First-principles data

* arsenopyrite-type FeSbS (001), outermost layer Sb, subsurface S: r2SCAN directionally averaged tensile surface stress 0.5 N/m
* Dy2CoGa8 [P4/mmm], (100) surface, ending in Dy2CoGa3 over 5 Ga and, on the other side, ending in 5 Ga over Dy2CoGa3: r2SCAN surface energy γ̄ (mean of top and bottom surfaces) 1.11 J m⁻², average isotropic surface stress (positive = tensile) 2.0 N/m
* Fe$_{1.5}$V$_{1.5}$Se$_{4}$ [C2/m, no. 12], random substitutional alloy: r2SCAN mean absolute spin magnetic moment within V atomic spheres 1.71 Bohr magnetons, mean absolute spin magnetic moment within Fe atomic spheres 3.38 Bohr magnetons, mean absolute spin magnetic moment within Se atomic spheres 0.08 Bohr magnetons
* V$_{0.375}$Ga$_{0.625}$N [P6$_{3}$mc, no. 186], random substitutional alloy: HSE06 calculated E$_{gap}$ 1.84 eV